1. TiGeSi (No. 22), (110)-oriented surface, 4.3 Å thick film: PBE (remark: doubtful) work function 3.9 eV
2. ordered Hf₀.₅Zr₀.₅Si (No. 31), (100)-oriented surface, 7.5 Å thick film: r2SCAN work function 3.5 eV
3. TaTiSi₂, (010)-oriented slab, ~10 Å thick, indexed on the ordered crystal's axes, outermost Ta replaced by Hf: LDA work function 4.0 eV
4. L10 FeNi (P4/mmm), (110) surface, 7.0 Å film: AM05 work function 4.2 eV